| compound | case | functional | remark | result |
|---|---|---|---|---|
| dried amorphous SiO2 surface with strained, exposed Si and a free OH density of 1.4 nm⁻² | C atom (bonded to 3 H and Si; C-Si 1.84 Å) of intact adsorbed SiMe2(NMe2)2, 0.69 nm⁻² coverage | r²SCAN on r²SCAN+rVV10 geometries | one small patch, and a learned potential made the glass; the surface is metastable, as it has a lower form | ground-state Bader charge of C -0.82 e; net Bader charge of the core-ionized carbon atom, core-hole charge included -1.46 e; Bader electrons gained by the adsorbate upon core-hole creation (overestimates the charge transfer) 0.07 |
| bare NiAl(110) | C atom (bonded to H and 2 C; one of 3 alike) of intact adsorbed pyridine, coverage 1.08 per nm² | r²SCAN on r²SCAN+rVV10 geometries | - | ground-state Bader charge of C -0.08 e; full span of initial-state C 1s XPS shifts within the set of like atoms (highest − lowest) 0.32 eV |
| bare Ir(111) slab | C atom (bonded to 3 H and C; one of 2 alike) of intact adsorbed iPrOH, 0.98 nm⁻² coverage | r²SCAN on r²SCAN+rVV10 geometries | - | ground-state Bader charge of C 0.04 e; net Bader charge of the core-ionized carbon atom, core-hole charge included -1.10 e; Bader electrons gained by the adsorbate upon core-hole creation (overestimates the charge transfer) 0.29; full span of initial-state C 1s XPS shifts within the set of like atoms (highest − lowest) 0.30 eV |
| hydroxyl-covered monoclinic HfO2(-111) with OH densities of 2.3 nm⁻² (terminal) and 2.3 nm⁻² (bridging) | C atom (in C8H8O2Ru; bonded to 2 H and 2 C; one of 2 alike) of the adsorbed product of the step Ru(chd)(CO)3 → Ru(chd)(CO)2* + CO (chd = 1,3-cyclohexadiene), 0.76 nm⁻² coverage | r²SCAN on r²SCAN+rVV10 geometries | the product may have lower forms | ground-state Bader charge of C 0.06 e; net Bader charge of the core-ionized carbon atom, core-hole charge included -1.05 e; Bader electrons gained by the adsorbate upon core-hole creation (overestimates the charge transfer) 0.11; full span of initial-state C 1s XPS shifts within the set of like atoms (highest − lowest) 0.13 eV |